Simulation summary

| Formula | Space group | System | Functional | Remark | Result |
|---|---|---|---|---|---|
| hydrogen transfer to the surface (SiHCl3* → SiCl3* + H*) on Si-terminated C54-TiSi2(111) with an initial Cl adatom density of 10.3 nm⁻² | - | 1.36 nm² cell | harmonic transition-state theory on optB88-vdW//rev-vdW-DF2 | the same calculation in rev-vdW-DF2 missed its lab check on clean surfaces' barriers; the surface itself rearranges; the layer rearranges into a lower form than its reference; the layer has a lower arrangement that the search missed; the barrier may be too high, as the path starts above the reactants' lowest state; counts from the reactant's rearranged layer; the top may be too high, as its layer is in a higher form than the reactant's; may include a further rebuilding of the surface; a lower path, on which other bonds change too, may exist; may be too fast, as any rise to the separated fragments isn't counted | log10 of the forward rate coefficient in s⁻¹ at 200 °C -3.7; log10 of the forward rate coefficient in s⁻¹ at 300 °C -0.8; log10 of the forward rate coefficient in s⁻¹ at 400 °C 1.3 |
| NbSi2 | P6_222 | lanthanum diffusion by exchange with a vacancy, on Si's site, paired with a vacancy of Si, rich limits set by the pure elements or spontaneous vacancies, ignoring other compounds | PBEsol on r²SCAN geometries | the same calculation in r2SCAN missed its lab check; diffusion in real samples may be far faster | Ea for diffusion, equilibrium cv, Nb-rich 1.58 eV; Ea for diffusion, equilibrium cv, Si-rich 2.57 eV |